Simulation summary

We ran rev-vdW-DF2//r2SCAN+rVV10 on the reaction Ti(HCOO)2* + 2 F* → Ti vacancy + TiF2(HCOO)2(g) at a top Ti atom (originally bonded to 4 O and 2 F) on anatase TiO2(101) after fluorination to 10.3 F nm⁻² (in-plane supercell area: 1.16 nm2) (remark: not checked against measurements) and found that its desorption energy of the etch product is 2.90 eV.
We ran transition-state theory on rev-vdW-DF2//r2SCAN+rVV10 on the reaction O-H* + SiBr4 → O-SiBr3* + HBr (first ligand exchange) on hydroxylated monoclinic HfO2(-111), with 2.3 terminal OH and 2.3 bridging OH per nm² (1.31 nm² cell) (remark: r2SCAN+rVV10 missed its lab check on barriers; a higher saddle may lie on the way; a lower path may exist) and found that its log10 of the rate of crossing the barrier in s⁻¹ (from the gas at 1 Torr, per free site, 300 °C) is 1.1, its log10 of the rate of crossing the barrier in s⁻¹ (from the gas at 1 Torr, per free site, 400 °C) is 1.0, its log10 of the rate constant of crossing the barrier in s⁻¹ (from the adsorbed state, 100 °C) is -2.6, its log10 of the rate constant of crossing the barrier in s⁻¹ (from the adsorbed state, 200 °C) is 0.8, its log10 of the rate constant of crossing the barrier in s⁻¹ (from the adsorbed state, 300 °C) is 3.0 and its log10 of the rate constant of crossing the barrier in s⁻¹ (from the adsorbed state, 400 °C) is 4.5.
We ran r²SCAN on an O atom (bonded to 3 Ga; 3.36 Å from the defect) at interstitial H (charge -1; as a hydroxyl; nearest metals Ga at 2.4 Å, Ga at 2.5 Å, Ga at 2.8 Å, Ga at 3.0 Å and Ga at 3.2 Å) in amorphous Ga-Zn oxide (Ga:Zn = 5:1) (remark: not checked against measurements; a learned potential made the glass; metals trap two of the electrons; includes a lasting rearrangement of the glass; without the cell's charged background, about 0.2 eV higher per unit of positive charge; with the core hole its sign may differ) and found that its initial-state O 1s binding-energy shift (relative to its element's mean in the defect-free film) is -0.11 eV and its initial-state O 1s binding-energy shift (relative to the same atom without the defect) is -0.44 eV.
When the reaction cyclo[CCCHCHCHCH]* → cyclo[CCCCHCHCH]* + H* on Si-terminated tetragonal WSi2(112) precovered with 14.5 Si per nm² (1.24 nm² cell) is calculated with harmonic transition-state theory on optB88-vdW//rev-vdW-DF2 (remark: the same calculation in rev-vdW-DF2 missed its lab check on clean surfaces' barriers; the surface itself rearranges; an adsorbed state may be short-lived; the barrier may be far too high, as the path may not begin at the reactant's lowest pose; the search may have missed a lower arrangement of the layer), the log10 of the forward rate constant in s⁻¹ (200 °C) is -11.5, the log10 of the forward rate constant in s⁻¹ (300 °C) is -7.3 and the log10 of the forward rate constant in s⁻¹ (400 °C) is -4.3.